Calculated properties

| Compound | Functional | Remark | Distance to the nearest Au atom at the step's foot [Å] | q$_{B}$ at the foot of the step [e] | Absolute value of the Hirshfeld magnetic moment at the step's foot [μB] |
|---|---|---|---|---|---|
| isolated Al adatom at the A step of stepped Au(111) (square microfacet) | r2SCAN+rVV10 | the adatom is metastable, as it's lower once it enters or rearranges the surface | 2.50 | 1.72 | 0.00 |